According to PET-OMAD-S (machine-learned potential), sodium magnesium zinc arsenide (Na2MgZnAs2) (P-4m2) has an average volume per atom of 21 Å³ per atom.
According to PET-OMAD-S (machine-learned potential), Y6Zn4GaSn intermetallic (C2/m) has an average volume per atom of 22 Å³ per atom.
At the DFT (r2SCAN) level, BaCuGa3 (I4mm) shows an average volume per atom of 21 Å³ per atom.
At the r2SCAN+rVV10 level, H2SSi (Cm) shows an average volume per atom of 18 Å³ per atom.
According to DFT-PBEsol, CaSr3Zn2 intermetallic (P4mm) has an average volume per atom of 34 Å³ per atom.
According to r2SCAN+SOC, rubidium potassium thallium bromide (RbKTl2Br4) (P2/m) has an average volume per atom of 38 Å³ per atom.
According to DFT (LDA), AlBGa2P4 (Amm2) (-3% uniaxial strain parallel to [010]) has an average volume per atom of 17 Å³ per atom.
At the DFT-PBEsol level, magnesium zinc oxide (Mg4ZnO5) (I4/mmm) (at 6 GPa) shows an average volume per atom of 9 Å³ per atom.